{"compound": "ScTiP2", "space_group": "R-3m", "system": "at 20 GPa", "method": "DFT (LDA)", "V/N [Å³ per atom]": 14.2}
{"compound": "Mg2Cd2HgTe5", "space_group": "R3m", "system": "-3.6% biaxial strain in the (0001) plane", "method": "GW (G₀W₀@r2SCAN)", "calculated energy gap [eV]": 1.47}
{"compound": "Li3Cl2At", "space_group": "Imm2", "system": "+1.2% biaxial strain in the (001) plane", "method": "DFT (PBEsol)", "V/N [Å³ per atom]": 24.2}
{"compound": "AuInSn", "space_group": "F-43m", "method": "DFT (r2SCAN)", "density of states within about 0.2 eV of the Fermi energy [states/eV per atom]": 0.319, "average electron speed at the Fermi level [10⁵ m/s]": 11.30, "G_Hill [GPa]": 16.87, "E_VRH [GPa]": 46.99, "elastic tensor component C11 [GPa]": 96.80, "elastic tensor component C12 [GPa]": 61.16}